Computed values

Compound & Symmetry & System & Theory & Remark & top zone-centre optical mode [cm⁻¹] & experimental value \\
\hline
rock-salt thallium(I) chloride & Fm3̄m & +1% biaxial strain in the (110) plane & PET-OMat-S (machine-learned potential) & without LO-TO splitting & 61 & unstrained TlCl (Pm-3m): zone-centre TO phonon 63.71 cm⁻¹ \\